{"formula": "monoclinic O24 Ti7 Zr5", "sg": "Pc", "case": "Ti interstitial (Ti_i)", "xc": "r2SCAN with HSE06 band edges", "remark": "further charges may be stable", "spectral width of the emission at T = 300 K (h⁺ capture, initial q = +3) [eV]": 0.64}
{"formula": "4H-AlN", "sg": "P63mc", "case": "N on Al's site, site 2a at 0 0 0", "xc": "r2SCAN with HSE06 band edges", "remark": "further charges may be stable", "spectral width of the emission at T = 300 K (h⁺ capture, initial q = -1) [eV]": 0.62}
{"formula": "monoclinic Ca2 La1 Nb1 O6", "sg": "Pc", "case": "substitutional Ce impurity at the Ca site (CeCa), position 2a, x/a = 0.23, y/b = 0.25, z/c = 0.75", "xc": "r2SCAN with HSE06 band edges", "remark": "further charges may be stable", "spectral width of the emission at T = 300 K (h⁺ capture, initial q = +1) [eV]": 0.69}
{"formula": "Na2CaZrSi2O7F2", "sg": "P21/c", "case": "Mg on Na's site, site 4e at 0.11 0.07 0.12", "xc": "r2SCAN with HSE06 band edges", "spectral width of the emission at T = 300 K (h⁺ capture, initial q = 0) [eV]": 0.79}
{"formula": "orthorhombic F5 Ga1 Mg1", "sg": "C2221", "case": "Mg interstitial (Mg_i)", "xc": "r2SCAN with HSE06 band edges", "remark": "further charges may be stable", "spectral width of the emission at T = 300 K (h⁺ capture, initial q = +1) [eV]": 0.98}
{"formula": "tetragonal Cd1 Se2 Zn1", "sg": "I-42d", "case": "Zn vacancy (VZn)", "xc": "r2SCAN+rVV10 with HSE06 band edges", "remark": "further charges may be stable", "luminescence band width at 300 K for capture of an electron by the defect with charge -1 [eV]": 0.34}
{"formula": "Cd7ZnTe8", "sg": "F-43m", "case": "Te on Zn's site", "xc": "r2SCAN+rVV10 with HSE06 band edges", "luminescence band width at 300 K for capture of an electron by the defect with charge +1 [eV]": 0.31}
{"formula": "tetragonal Cu1 N2 P1", "sg": "I-42d", "case": "substitutional O impurity at the N site (ON)", "xc": "r2SCAN with HSE06 band edges", "spectral width of the emission at T = 300 K (h⁺ capture, initial q = -1) [eV]": 0.37}
{"formula": "sinoite (Si2ON2)", "case": "substitutional Fe impurity at the Si site (FeSi)", "xc": "r2SCAN with HSE06 band edges", "luminescence band width at 300 K for capture of an electron by the defect with charge 0 [eV]": 0.69}
{"formula": "tetragonal As2O5", "case": "substitutional C impurity at the O site (CO), Wyckoff site 8b, x = 0.02, y = 0.76, z = 0.67", "xc": "r2SCAN with HSE06 band edges", "remark": "further charges may be stable", "spectral width of the emission at T = 300 K (h⁺ capture, initial q = -2) [eV]": 0.57}
{"formula": "double perovskite Ba2CaTeO6", "case": "H interstitial (H_i)", "xc": "r2SCAN with HSE06 band edges", "spectral width of the emission at T = 300 K (h⁺ capture, initial q = -1) [eV]": 0.76}
{"formula": "cubic Al3 Ga1 Sb4", "sg": "P-43m", "case": "Ga vacancy (VGa)", "xc": "r2SCAN+rVV10 with HSE06 band edges", "remark": "further charges may be stable", "spectral width of the emission at T = 300 K (h⁺ capture, initial q = -2) [eV]": 0.17}
{"formula": "trigonal Se", "sg": "P3121", "case": "S on Se's site", "xc": "r2SCAN+rVV10 with HSE06 band edges", "spectral width of the emission at T = 300 K (h⁺ capture, initial q = -2) [eV]": 0.31}
{"formula": "orthorhombic Ca1 In2 S4", "sg": "Cccm", "case": "substitutional Sn impurity at the In site (SnIn)", "xc": "r2SCAN with HSE06 band edges", "spectral width of the emission at T = 300 K (h⁺ capture, initial q = 0) [eV]": 0.51}
{"formula": "tetragonal Cu2 La2 O2 S1 Te1", "sg": "P4mm", "case": "substitutional Mg impurity at the Cu site (MgCu)", "xc": "r2SCAN with HSE06 band edges", "remark": "further charges may be stable", "spectral width of the emission at T = 300 K (h⁺ capture, initial q = -1) [eV]": 0.47}
{"formula": "orthorhombic MgSiN2", "case": "substitutional Al impurity at the Si site (AlSi)", "xc": "r2SCAN with HSE06 band edges", "remark": "further charges may be stable", "luminescence band width at 300 K for capture of an electron by the defect with charge 0 [eV]": 0.59}
{"formula": "SmBO3", "sg": "P-1", "case": "Eu on Sm's site, site 2i at 0.44 0.22 0.81", "xc": "r2SCAN with HSE06 band edges", "spectral width of the emission at T = 300 K (h⁺ capture, initial q = -1) [eV]": 0.62}
{"formula": "orthorhombic O3 Sr2 Zn1", "sg": "Pnma", "case": "Zn vacancy (VZn)", "xc": "r2SCAN with HSE06 band edges", "remark": "further charges may be stable", "luminescence band width at 300 K for capture of an electron by the defect with charge -1 [eV]": 0.56}
{"formula": "AgInW2O8", "sg": "P2/c", "case": "Tm on Ag's site", "xc": "r2SCAN with HSE06 band edges", "remark": "further charges may be stable", "spectral width of the emission at T = 300 K (h⁺ capture, initial q = +1) [eV]": 0.56}
{"formula": "trigonal B1 Br1 O3 Pb2", "sg": "P321", "case": "Br vacancy (VBr)", "xc": "r2SCAN with HSE06 band edges", "spectral width of the emission at T = 300 K (h⁺ capture, initial q = 0) [eV]": 0.41}
{"formula": "huntite-type YAl3(BO3)4", "case": "substitutional Be impurity at the B site (BeB), reduced coordinates (0.56, 0, 0.5), position 9e", "xc": "r2SCAN with HSE06 band edges", "remark": "further charges may be stable", "luminescence band width at 300 K for capture of an electron by the defect with charge 0 [eV]": 0.85}
{"formula": "trigonal Mg2 Sb2 Sr1", "sg": "P-3m1", "case": "Sb interstitial (Sb_i)", "xc": "r2SCAN+rVV10 with HSE06 band edges", "remark": "further charges may be stable", "spectral width of the emission at T = 300 K (h⁺ capture, initial q = 0) [eV]": 0.33}
{"formula": "orthorhombic B3 Ca4 K1 O9", "sg": "Ama2", "case": "substitutional Ba impurity at the K site (BaK)", "xc": "r2SCAN with HSE06 band edges", "spectral width of the emission at T = 300 K (h⁺ capture, initial q = 0) [eV]": 0.65}
{"formula": "kieserite (MgSO4·H2O)", "case": "substitutional N impurity at the O site (NO), Wyckoff position 8f (0.2, 0.48, 0.85)", "xc": "r2SCAN with HSE06 band edges", "remark": "further charges may be stable", "luminescence band width at 300 K for capture of an electron by the defect with charge 0 [eV]": 1.18}